Calculated properties

reduced-density amorphous InGaZnO4 (ρ = 5.24 g cm⁻³), Zn atom (with a share of the trapped electrons; neighbours O at 1.94 and 1.99 Å; nearest metal Ga at 2.46 Å; 3.83 Å from the defect) at interstitial H (charge -1; as a hydroxyl; nearest metals Zn at 2.7 Å, In at 2.7 Å, Ga at 3.0 Å, Ga at 3.1 Å and In at 3.2 Å) by r2SCAN ΔSCF (remark: not checked against measurements; a learned potential made the glass; metals trap two of the electrons, and in HSE06 such forms are almost never as stable as charge +1; includes a lasting rearrangement of the glass; without the cell's charged background, about 0.2 eV higher per unit of positive charge) => core-level Zn 2p binding-energy shift (relative to its element's mean in the defect-free film) 0.64 eV